First-principles data

| compound | system | theory | remark | result |
|---|---|---|---|---|
| gas-phase dissociative ionization e⁻ + Ru(allyl)2(CO) → Ru(allyl)(CO) + allyl⁺ + 2 e⁻ | - | ωB97M-V//ωB97X-D3(BJ) | not checked against measurements | 0 K thermochemical threshold energy 10.79 eV |
| the reaction Ru(EtCp)2* → Ru(EtCp)* + (EtCp)* on Ru(0001) precovered with 0.6 (EtCp) per nm² | 1.59 nm² cell | harmonic transition-state theory on optB88-vdW//rev-vdW-DF2 | the same calculation in rev-vdW-DF2 missed its lab check on clean surfaces' barriers; any barrier to entering the layer is left out; DFT didn't follow the whole path; may be too fast, as any rise to the separated fragments isn't counted | log10(sr) at 300 °C, with sr the reactive sticking coefficient without blocking by the layer -4.1 |
| ferroelectric o-phase (Pca21) Hf0.5Zr0.5O2 (111) layer between two grounded Ru (0001) contacts | 6 cation planes thick, ordered alloy, hcp Ru strained to fit the film, abrupt single-domain model, polarization counted from cubic fluorite, with 1/2 F added for each outermost cation at its top interface, at the bottom electrode | LDA on r2SCAN+rVV10 geometries | the same calculation in r2SCAN+rVV10 missed its lab check; includes any change in the interface's bonding | change in the interfacial barrier EC − EF on ferroelectric switching (P away from minus toward the electrode) -0.15 eV |
| Si(100)-(2×1), with one NH2 and one H on each dimer, and every NH2 on the same side of the row | band of the N-H stretch of NH bonded to Hf and Si (one mode per cell) at the reacting site after the step N-H* + HfCl4 → N-HfCl3* + HCl, 1.2 nm² cell | rev-vdW-DF2 | not checked against measurements; the product may have lower forms | integrated IR absorption intensity per cell, polarised along the surface normal 0.1 km/mol |
| monoclinic HfO2 | Zr–vacancy complex (Zr_Hf–V_O), O site with Hf coordination number 4 and average bond distance 2.20 Å, supercell moment 1 μB for charge -1, 0 μB for charge -2 | DFT-r2SCAN | the spin is unsure; one charge would lose its carrier to a band; this method missed its lab check | E(-1/-2) - E_VBM 4.73 eV; E_CBM - E(-1/-2) -0.15 eV |
| non-crystalline In2O3 | O atom (bonded to 4 In at 2.13 to 2.30 Å), no defects, quench #4 | DFT-r2SCAN | such values missed their lab check; a learned potential made the glass | C_Q(¹⁷O) -1.72 MHz; EFG asymmetry parameter η 0.34 |
| free-standing 1T-PtSe2 monolayer with Pt at the Se site | - | rev-vdW-DF2 | - | most stable charge state for EF at midgap 0.00 e |
| GaAs | H dopant on an As site (H_As), q = -2, H relaxed off-site to a vacancy–interstitial-like geometry, no electron–phonon scattering, defect density 1e20 cm⁻³ | r2SCAN + T-matrix and Boltzmann transport | this method missed its lab check on dopants that give free carriers; the defect's scattering is probably a little low; may not be converged in the phonon mesh; rough, as an atom is too loosely held to be harmonic | lattice thermal conductivity κL at 300 K including only the force-constant perturbation of the defect 10.4 W/m-K |
| gas-phase dissociative ionization e⁻ + MoCl4(NMe2) → MoCl3(NMe2)⁺ + Cl + 2 e⁻ | - | ωB97M-V//ωB97X-D3(BJ) | not checked against measurements | 0 K thermochemical threshold energy 9.81 eV |
| pair of neutral Ag atoms in vacuum | lowest-lying state found, measured from the free-atom dissociation limit | scalar-relativistic Hartree-Fock | not checked against measurements | potential energy of interaction with the atoms 2.4 Å apart -0.146 eV |
| gaseous SrBr2 | name: strontium dibromide | r2SCAN-D4//ωB97X-D3(BJ) | not checked against measurements; an electronic state is unsure | VIE 9.08 eV |
| wz-AlN with a cation-site Er concentration of 33.3% | no applied stress, one quasirandom Al32Er16N48 supercell, lowest-energy route found for polarity inversion of 48 f.u., path unconstrained | DFT-r2SCAN | not checked against measurements | polarisation switching barrier 35.1 meV per formula unit |
| polar orthorhombic ZrO2 (space group 29) with a cation-site Si fraction of 6.25% | polar-phase (001) in-plane lattice, ε∥ = +2%, this phase in its lowest-energy epitaxial orientation, single quasirandom Zr30Si2O64 supercell | DFT-PBEsol | not checked against measurements; the best-oriented polar phase is strongly distorted | theoretical band gap (counting any defect levels) 3.8 eV |
| gaseous WH2Cl⁻ | quintet, anion of: chlorodihydridotungsten | ωB97X-D3(BJ) | - | zero-point energy EZP 0.302 eV |
| reaction MoCp2Cl2* + O* → MoCpCl2* + cyclo[CH(O)CHCHCHCH]* on Mo(110) | - | r2SCAN+rVV10//rev-vdW-DF2 | the same calculation in rev-vdW-DF2 missed its lab check; the barrier may be far too high, as the path may not begin at the reactant's lowest pose; only an estimate, as no saddle converged; further bonds break past the saddle | energy barrier measured from the isolated adsorbed reactants 0.93 eV |
| gaseous Si(OCH2)(OCH3)3 | - | ωB97M-V//ωB97X-D3(BJ) | - | ground-state multiplicity 2 |